First-principles data

According to harmonic transition-state theory on optB88-vdW//rev-vdW-DF2, CpRu(CO)2(C2H5)(ads) → CpRu(CO)2(CHCH3)(ads) + H(ads) on Ru(10-15) at a CO precoverage of 8.9 nm⁻² (supercell area of 1.69 nm²) (remark: the same calculation in rev-vdW-DF2 missed its lab check on clean surfaces' barriers; may be too fast, as any rise to the separated fragments isn't counted) has a log10(k1/s⁻¹), forward step, T = 200 °C of 12.4, a log10(k1/s⁻¹), forward step, T = 300 °C of 12.5 and a log10(k1/s⁻¹), forward step, T = 400 °C of 12.5.

At the RPBE on rescaled r2SCAN geometries level, a free-standing 1.3 nm thick (110) film of Al3Sc [Pm-3m] (9 atomic layers, both faces Al-terminated, with 4.2 O atoms/nm² adsorbed in an ordered layer on the top face) shows a DOS(EF) normalised by the number of atoms in the conductor of 0.472 states/(eV atom).

At the rev-vdW-DF2 level, the reaction Pt(acac)2(g) → Pt(s) + 3 C2H4(g) + 4 CO(g) + H2(g) (acac: acetylacetonate) (remark: this method missed its lab check, putting depositions too far uphill) shows a ΔE_rxn (electronic) of 5.82 eV, a Gibbs reaction energy at 200 °C, all gases at 1 bar each of -0.12 eV, a Gibbs reaction energy at 300 °C, all gases at 1 bar each of -1.20 eV and a Gibbs reaction energy at 400 °C, all gases at 1 bar each of -2.28 eV.

At the LAK on r2SCAN geometries level, Bi-substituted Si3Ge (P-4m2, 1.56% of Ge atoms replaced, dopant density 1.9×10²⁰ cm⁻³) (ordered alloy, neutral dopants in a periodic supercell, undoped r2SCAN lattice parameters, without SOC) (remark: not checked against measurements) shows a ΔEV on doping (host-core aligned) of -0.006 eV, a Bloch character retained by the valence band edge of 100 %, a Bi share of the VB edge of 0.5 %, a doping-induced conduction band edge shift (aligned at the host cores) of -0.079 eV, a conduction-band-edge spectral weight after doping of 92 % and a projection of the CBM state onto Bi of 4.8 %.